Simulation summary

crystal & symmetry & functional & formation energy [eV atom⁻¹] \\
\hline
GaPtTiLi & P4/nmm & r²SCAN & -0.56 \\
OsCrSr$_{2}$O$_{6}$ & P2$_{1}$/m & r2SCAN+U & -2.45 \\
HgMgO$_{2}$ & R$\bar{3}$m & r²SCAN & -1.69 \\
ZrSrAsH & P4/nmm & PBEsol & -0.84 \\
Cr$_{2}$Ca$_{3}$O$_{4}$Br$_{2}$ & I4/mmm & r2SCAN+rVV10 & -2.58 \\
GaCo$_{3}$Gd$_{2}$ & R$\bar{3}$m & r²SCAN & -0.12 \\
CaTa2O5Cl2 & I4/mmm & r2SCAN+rVV10 & -2.92 \\
SnBiBr$_{2}$ & P2$_{1}$/m & r2SCAN+rVV10 & -0.57 \\
K$_{2}$Se$_{3}$ & Cmc2$_{1}$ & r²SCAN & -0.95 \\
In$_{2}$MgS$_{4}$ & P3m1 & r2SCAN+rVV10 & -0.96 \\
stannite-type SnHgCu$_{2}$Te$_{4}$ & - & r2SCAN+rVV10 & -0.16 \\
kagome-staircase V$_{2}$Ni$_{3}$O$_{8}$ & - & r2SCAN+rVV10 & -2.01 \\
YScO3 & Pnma & r2SCANh & -3.88 \\
Hg$_{3}$La & P6$_{3}$/mmc & r²SCAN & -0.51 \\
Au$_{3}$Na$_{5}$O$_{2}$ & P4/mmm & r²SCAN & -0.82 \\
Pd$_{2}$NiTe$_{2}$ & P$\bar{4}$m2 & r²SCAN & -0.22 \\